## LaIrAl3 (I4mm, tetragonal), (100) slab, d_slab = 6.4 Å
DFT (PBEsol) results
surface energy: 1.46 J m⁻²